## orthorhombic Mn₃P₂ [Pnma]
r2SCAN meta-GGA results
formation enthalpy: -0.55 eV atom⁻¹

## monoclinic Br₂CeI₄Na₃ [C2]
r²SCAN+U results
average QTAIM charge of Na: 0.88 e
average QTAIM charge of Ce: 1.92 e
average QTAIM charge of I: -0.74 e
average QTAIM charge of Br: -0.79 e

## rhombohedral Al₃Cs₂F₁₂Tl [R3̄m]
r2SCAN meta-GGA results
electron eff. mass (ab plane): 1.7 m_e
electron effective mass along [001]: 2.6 m_e

## tetragonal AgCsMnSe₂ [I4̄m2]
r²SCAN+rVV10 results
E_hull: 11 meV per atom
cohesive energy Ec: 3.50 eV atom⁻¹
density: 5.57 g/cm3